DFT results

formula	theory	remark	Φ_Bn [eV]	Φ_Bp [eV]
PtSb(10-11) contact to ScPdSb(100)	r2SCAN+rVV10 with HSE06 band edges	this method failed a lab check: a barrier's change between two metals on one substrate	0.483	-0.0828
Al(111) contact to Cs2O(0001)	r2SCAN+rVV10 with HSE06 band edges	this method failed a lab check: a barrier's change between two metals on one substrate	1.65	0.616
Ta(110) contact to trigonal SiO2(01-11), lattice match 4	r2SCAN+rVV10 with HSE06 band edges	this method failed a lab check: a barrier's change between two metals on one substrate	2.79	5.08
SrTl(110) contact to Zn2PN3(100), lattice match 2	r2SCAN+rVV10 with HSE06 band edges	this method failed a lab check: a barrier's change between two metals on one substrate	2.23	1.98
Pnma Co2Si(100) on P21/m HfSe3(001), fit 2	r2SCAN+rVV10 with HSE06 band edges	this method failed a lab check: a barrier's change between two metals on one substrate	0.109	0.717
WN(10-10) contact to ScPtSb(100)	r2SCAN+rVV10 with HSE06 band edges	this method failed a lab check: a barrier's change between two metals on one substrate	1.02	-0.243
CuAl2(211) contact to BaSb2O6(10-11)	r2SCAN+rVV10 with HSE06 band edges	this method failed a lab check: a barrier's change between two metals on one substrate	0.843	4.02
TaMoN(001) contact to KMgF3(100)	r2SCAN+rVV10 with HSE06 band edges	this method failed a lab check: a barrier's change between two metals on one substrate	2.76	7.04